Simulation summary

PdPtV₆ in P4/mmm by WC => DOS within ~0.2 eV of EF 1.279 states/eV per atom
hcp elemental magnesium, at a pressure of 1.5 GPa by revTPSS (remark: doubtful) => DOS within ~0.2 eV of EF 0.360 states/eV per atom
Al₃NiCoIr in P3m1 by vdW-DF-cx => DOS within ~0.2 eV of EF 0.666 states/eV per atom, maximum spin magnetic moment on a single atom 0.000 μ_B
TiCu in Amm2, -3% uniaxial strain along [100] by revTPSS => DOS within ~0.2 eV of EF 1.013 states/eV per atom
SiGa in I4̄m2 by DFT (PBEsol) => DOS within ~0.2 eV of EF 0.426 states/eV per atom, Fermi velocity averaged over the Fermi surface 11.73 10⁵ m/s
PdNi3Si4 in Pm, +2.4% uniaxial strain along [001], other dimensions held by r2SCAN meta-GGA => DOS within ~0.2 eV of EF 0.282 states/eV per atom, energy difference ΔE with respect to the unstrained lattice 5.734 meV/atom, uniaxial stress σ (positive in tension) 5.861 GPa
A15 GaMo₃, +0.75% strain applied along the [001] axis by r2SCAN meta-GGA => DOS within ~0.2 eV of EF 0.428 states/eV per atom, energy difference ΔE with respect to the unstrained lattice 0.932 meV/atom, uniaxial stress σ (positive in tension) 2.833 GPa
CrB-type YbSi by DFT (PBEsol) (remark: doubtful: the average over energy may be far from the value at the Fermi level itself, and can even change the other way) => DOS within ~0.2 eV of EF 3.416 states/eV per atom
ZrMoSe3Te in P3m1, -2.4% biaxial strain in the (0001) plane, other dimensions held by r²SCAN+rVV10 => DOS within ~0.2 eV of EF 0.439 states/eV per atom, energy difference ΔE with respect to the unstrained lattice 11.63 meV/atom, mean in-plane stress σ∥ (positive = tensile) -3.103 GPa
BiAuHg₂ in F4̄3m by DFT-LDA => DOS within ~0.2 eV of EF 0.536 states/eV per atom, Fermi velocity averaged over the Fermi surface 7.751 10⁵ m/s
tantalum monophosphide in P6̄m2 by r2SCAN meta-GGA => DOS within ~0.2 eV of EF 0.141 states/eV per atom
L10 FeNi, +0.5% strain applied along the [100] axis by DFT-LDA => DOS within ~0.2 eV of EF 0.662 states/eV per atom, Fermi velocity averaged over the Fermi surface 4.340 10⁵ m/s, electron spin polarization in an energy window around EF -44.91 %, maximum spin magnetic moment on a single atom 2.583 μ_B [observed: unstrained Fe0.5Ni0.5 (alloy, Fm-3m): ordered moment 2.6 μB (for Fe, neutron diffraction and magnetometry)]